First-principles data

Crystal & Symmetry & System & Method & Remark & Result & experiment \\
\hline
orthorhombic TaNb$_2$WP$_4$ & Pmm2, orthorhombic & neutral v$_{\mathrm{Nb}}$ (site 1 of 2), supercell of 32 atoms & DFT (PBEsol) & doubtful: the average over energy may be far from the value at the Fermi level itself, and can even change the other way & electronic density of states near the Fermi level (within about 0.4 eV) 0.341 states/eV per atom & - \\
orthorhombic Ga$_2$SeS & Imm2, orthorhombic & - & r2SCAN+D3(BJ) & - & average volume per atom 23.0 Å³ per atom & - \\
triclinic Al$_3$BNP$_3$ & P1, triclinic & - & r2SCAN meta-GGA & - & average volume per atom 15.6 Å³ per atom & - \\
orthorhombic Zr$_3$Ga$_5$ (100) & Cmcm, orthorhombic & d$_{slab}$ = 8.8 Å & PET-OMAD-S (machine-learned potential) & - & E$_{surf}$ 1.89 J/m2 & - \\
tetragonal TaRhNiCu & I-4m2, tetragonal & - & DFT (PBEsol) & - & average volume per atom 13.1 Å³ per atom & - \\
LaAlGe & P63/mmc & Hf substituting for La (site 1 of 2), 1 in 12 & MACE-MPA-0 (machine-learned potential) & - & substitution energy E$_{sub}$ 2.07 eV & - \\
monoclinic Ge$_7$Si$_3$C$_4$ & Cm, monoclinic & neutral v$_{\mathrm{Ge}}$ (site 5 of 7), 42-atom cell, chemical potentials of the pure elements & HSE06 hybrid DFT & doubtful: it includes the strain energy of another functional's geometry & energy of formation -0.83 eV & - \\
cubic CrRh$_3$ & Pm-3m, cubic & Cd$_{\mathrm{Cr}}$, 1 of 8 replaced & HSE06 hybrid DFT & doubtful & substitution energy E$_{sub}$ 0.75 eV & - \\
orthorhombic Cd$_2$GePbAs$_4$ & Fmm2, orthorhombic & - & PET-MAD-S 1.6 (machine-learned potential) & - & average volume per atom 27.5 Å³ per atom & - \\
B2 PdCu & - & Ge$_{\mathrm{Pd}}$, 1 of 16 replaced & BEEF-vdW & doubtful & electronic density of states near the Fermi level (within about 0.4 eV) 0.608 states/eV per atom & - \\
rhombohedral Ba$_2$Pt$_6$GeAs & R-3m, rhombohedral & - & r2SCAN meta-GGA & - & average volume per atom 21.7 Å³ per atom & - \\
bridgmanite (MgSiO3) & Pnma & W substituting for Mg, 1 in 8 & r2SCAN meta-GGA & - & calculated widest band gap in the vicinity of the Fermi level 2.241 eV; calculated energy gap between occupied and unoccupied states 2.241 eV & undoped MgSiO3 (enstatite, Pbca): band gap = 8.8 eV (300 K, normal-incidence specular reflectance) \\
monoclinic K$_2$HOCl (100) & P2$_1$/m, monoclinic & d$_{slab}$ = 12.1 Å & r2SCAN+D3(BJ) & - & conduction band minimum below the vacuum level 0.50 eV & - \\
rhombohedral Hg$_2$Zn$_3$SeTe$_4$ (11-20) & R3m, rhombohedral & d$_{slab}$ = 8.7 Å & DFT (PBEsol) & - & E$_{surf}$ 0.24 J/m2 & - \\
orthorhombic Hf$_3$AlN & Cmcm, orthorhombic & Ca$_{\mathrm{Hf}}$ (14-fold site), Ca doping level: 8.33% & HSE06 hybrid DFT & - & electronic density of states near the Fermi level (within about 0.4 eV) 0.375 states/eV per atom & - \\
monoclinic YLuHf$_4$C$_3$N$_3$ & P2/m, monoclinic & - & rMS-RPBEl & - & electronic density of states near the Fermi level (within about 0.4 eV) 0.155 states/eV per atom & - \\